Calculations on Ti6NbV2Zn3 [Cmmm, no. 65] with SevenNet-l3i5 (machine-learned potential) yield a transverse sound velocity vt of the polycrystalline aggregate of 2.214 km/s and a Debye temperature (elastic) of 296.8 K.
With LDA, we obtain for LaYSc2Ge2O10 [C2] a volume per atom of 12.5 Å³/atom.
With rigid-ion Morse (force field), we obtain for α-PbO2-type germanium dioxide ([001]–[010] shear strain: +1.8%) a softest optical mode frequency at q = 0 (negative if unstable) of 188.9 1/cm.
Calculations on TiPdIrAu [I-4m2] (on the lattice of TiPdNiAu) with r2SCAN yield a mean nearest-neighbor separation of 2.728 Å and an average distance from the Ir site to its 12 nearest neighbors of 2.728 Å.